formula; case; method; shortest F-Ir distance from the solute [Å]; F solute charge from Bader analysis [e]; fluorine solute atomic volume from Voronoi analysis [Å3]
fluorine impurity at the CSL Σ5 (210)[001] symmetric tilt boundary in fcc iridium; most stable site, one solute atom per 0.83 nm²; r2SCAN; 2.07; -0.68; 15.6